First-principles data

* interstitial O near the interface of amorphous HfO2 on amorphous InGaZnO4, 3.2 Å into the amorphous HfO2 from interface 2, bonded to 1 Hf + 1 O at charge +2, bonded to 1 Ga + 2 In + 1 Zn at charge -2: HISS (remark: one site in one model; shallow levels aren't counted; the defect moves or rebonds away from this site; its depth differs with its charge) stable charge with the Fermi level at the VBM of amorphous InGaZnO4 2 e, stable charge with the Fermi level at the CBM of amorphous InGaZnO4 -2 e
* gaseous PBr, name: phosphorus monobromide: binary-encounter-Bethe (BEB) theory on G0W0 levels//ωB97X-D3(BJ) (remark: not checked against measurements) total electron-impact ionization cross section at 10 eV 0.156 Å², total electron-impact ionization cross section at 12 eV 0.638 Å², total electron-impact ionization cross section at 15 eV 2.10 Å², total electron-impact ionization cross section at 20 eV 4.19 Å², total electron-impact ionization cross section at 30 eV 6.67 Å², total electron-impact ionization cross section at 50 eV 8.13 Å²
* In-Ga-Zn oxide (amorphous, 3:2:1 metal atomic ratio), Ga atom (with a share of the trapped electrons; neighbours O at 1.86, 1.88 and 1.95 Å; nearest metal Ga at 2.60 Å; 1.54 Å from the defect) at an O vacancy (charge 0; the missing O was bonded to 1 In and 2 Ga; nearest metals Ga at 1.5 Å, Ga at 1.7 Å, In at 2.7 Å, Ga at 3.3 Å and Zn at 3.6 Å): LAK on r2SCAN geometries (remark: such values missed their lab check; a learned potential made the glass; the sign means little, as η is near 1) quadrupole coupling C_Q of ⁷¹Ga 19.9 MHz, field-gradient asymmetry η 0.91
* Cu (Fm-3m), randomly placed Mo atoms on Cu sites, 5.8 per 100 lattice sites, begun with parallel moments, atoms at rest, averaged over directions: LDA + Kubo-Greenwood on PBEsol geometries (remark: relaxed without spin) residual resistivity of one spin channel alone (spin parallel to the starting moments) 180 μΩ cm, residual resistivity of one spin channel alone (spin antiparallel to the starting moments) 180 μΩ cm
* α-Al2O3 (R-3c), Hf on Al's site next to interstitial H, net spin 1 μB at charge +1 and 0 μB at charge 0: DFT-HSE06 (remark: one charge is never the lowest (negative U); such values missed their lab check) emission width at 0 K (electron capture at charge +1) 0.77 eV, emission width at 0 K (hole capture at charge 0) 0.74 eV
* cubic Mo (molybdenum) (No. 229), cleavage fracture along a (100) sheet of H_i defects, Γ_H = 2.52 nm⁻² (1 per 4 primitive 2D cells), cell charge q = 0, cleaved between atomic planes spaced by 1.58 Å: DFT-r2SCAN (remark: not checked against measurements; r2SCAN probably overstates the clean faces' magnetism) relaxed work of separation (both faces together) 6.23 J/m²
* HF2⁻/NH4⁺ etching of the Ge-H bond of GeH3-H in water, direct reaction with 1 M pre-associated etchant without forming an adduct, 3 extra explicit solvent waters: r2SCAN-D4/SMD//B3LYP-D4 (remark: this method missed its lab check; the change with temperature is unreliable; ωB97M-V's barriers for Ge and SiGe are far above those from measured etch rates) log10 of the Eyring rate per bond in s⁻¹ (80 °C, 1 mol/L of preassociated etchant) -5.3
* In-Ga-Zn oxide (amorphous, 1:4:1 metal atomic ratio), O atom (bonded to 3 Ga; 3.54 Å from the defect) at an O vacancy (charge 0; the missing O was bonded to 3 Ga; nearest metals Ga at 1.2 Å, Ga at 1.7 Å, Ga at 3.0 Å, Zn at 3.1 Å and Ga at 3.5 Å): LAK on r2SCAN geometries (remark: such values missed their lab check; a learned potential made the glass) quadrupole coupling C_Q of ¹⁷O 4.91 MHz